near-interface H interstitial in SiO2/Si(111), 0.8 Å into the amorphous SiO2 from interface 2, bonded to 1 O at charge +1, bonded to 1 Si at charge -1 by DFT (r2SCAN) (remark: one site in one model; a metastable level in HSE06; its rebonding leaves an atom further out short of a bond; the same calculation in HSE06 missed its lab check) -> E(+1/0) − EV, with EV of Si 0.37 eV, E(0/-1) − EV, with EV of Si 0.52 eV
near-interface N vacancy in Si4O5N2/Si(001), 1.7 Å into the amorphous Si4O5N2 from interface 1, at a site bonded to 3 Si by HISS (remark: one site in one model; the carrier is trapped on other atoms nearby; its rebonding leaves an atom further out short of a bond; not converged with the cell's size; the same calculation in HSE06 missed its lab check) -> E(0/-1) − EV, with EV of Si 1.06 eV